Computed values

- tetragonal Nb1 P1 (space group No. 109): PET-OMat-S (machine-learned potential) lowest zone-center optical phonon frequency (negative if imaginary) 177.8 cm^-1
- In2AlP2Sb (space group I-4m2), +0.75% biaxial strain in the (001) plane: r2SCAN lowest zone-center optical phonon frequency (negative if imaginary) 49.43 cm^-1
- trigonal Mg2 O3 Zn1 (space group No. 164), -3% [0001] uniaxial strain, lateral dimensions fixed: SevenNet-0 (machine-learned potential) lowest zone-center optical phonon frequency (negative if imaginary) 152.4 cm^-1
- zinc-blende InP (space group F-43m), +2.4% biaxial strain in the (001) plane: Vashishta (force field) lowest zone-center optical phonon frequency (negative if imaginary) 300.6 cm^-1
- rhombohedral Co3 Ir1 Si4 (space group No. 146), ε_[0001] = -1%, uniaxial: GFN1-xTB (tight binding) lowest zone-center optical phonon frequency (negative if imaginary) 128.1 cm^-1
- hexagonal close-packed Ir, at 5 gigapascals: PET-OMat-S (machine-learned potential) lowest zone-center optical phonon frequency (negative if imaginary) 117.0 cm^-1
- tetragonal B2 Hf1 Ta1 (space group No. 123), constrained to the HfTaC2 lattice: PBEsol lowest zone-center optical phonon frequency (negative if imaginary) 152.1 cm^-1
- hexagonal B1 P1 (space group No. 187), +2% equibiaxial strain in (0001), other strain components zero: rev-vdW-DF2 lowest zone-center optical phonon frequency (negative if imaginary) 40.56 cm^-1